Simulation summary

## Cu3Au-type MnNi3, +2% uniaxial strain along [110]
PBEsol results
magnetic moment per atom: 1.15 μ_B/atom
measured: unstrained MnNi3 (Cu3Au type, Pm-3m): saturation moment per atom 1.1 μB (0 K, ordered)

## Sc3IrGa2AlGe2 [Amm2, orthorhombic]
r²SCAN results
electron-phonon resistivity at 300 K: 40.2 μΩ·cm

## Hf2TaAlC4 [Pmmm, orthorhombic]
PBEsol results
electron-phonon resistivity at 300 K: 33.9 μΩ·cm

## NaGeP [P3m1, trigonal]
r²SCAN results
hole effective mass (harmonic mean over directions): 0.466 m₀

## Al3PAs2 [I-4m2, tetragonal]
evGW@r2SCAN results
theoretical minimum vertical band gap: 2.862 eV

## Co4NiPd3Si4 [I-42m, tetragonal]
LDA results
electronic DOS in a window of about ±0.4 eV centered on the Fermi energy: 1.127 states/eV per atom
spin polarization near the Fermi level: -8.62 %
highest spin magnetic moment among all atomic sites: 0.110 Bohr magnetons

## Rb2MgI4 [I4/mmm, tetragonal]
LAK results
electron effective mass: 0.64 m₀

## PdNi2InSb [P3m1, trigonal], at 2.5 GPa
HSE06 results
theoretical band gap: 0.00 eV

## BaSrZnAs2 [Cmc21, orthorhombic]
r²SCAN results
lowest zone-center optical phonon frequency (negative if imaginary): 60.17 cm^-1
Tr(κL)/3 at 300 K: 1.355 W/(m·K)
average lattice thermal conductivity of the isotopically pure crystal at 300 K: 1.358 W/(m·K)

## ZrTiO4Br4 [C2]
MACE-MPA-0+D3(BJ) (machine-learned potential) results
bulk modulus B0: 25 GPa

## InGaAl4P6 [P3m1, trigonal], -3% biaxial strain in the (0001) plane, other dimensions held
r²SCAN results
ε(0): 9.9

## Mn2FeSi [P4/mmm]
vdW-DF-cx results
electronic DOS in a window of about ±0.2 eV centered on the Fermi energy: 0.957 states/eV per atom
average Fermi velocity: 2.693 10⁵ m/s
spin polarization near the Fermi level: -14.75 %
highest spin magnetic moment among all atomic sites: 1.991 Bohr magnetons

## Li2CuAs [F-43m, cubic]
r²SCAN results
ΔHf: -0.57 eV per atom

## Y3TiRu4 [P4/mmm, tetragonal]
PET-OMat-S (machine-learned potential) results
ΔHf: -0.34 eV per atom

## Ti3RuAg4 [P4/mmm, tetragonal], on the lattice of Ti3RuPd4
LDA (VWN) results
magnetic moment per atom: 0.04 μ_B/atom

## Ba3InO [Pm-3m, cubic], +2% biaxial strain in the (001) plane
BLYP results
electronic DOS in a window of about ±0.2 eV centered on the Fermi energy: 0.963 states/eV per atom
strain energy Es: 3.143 meV atom⁻¹
half-trace of the in-plane stress tensor (compression negative): 0.705 GPa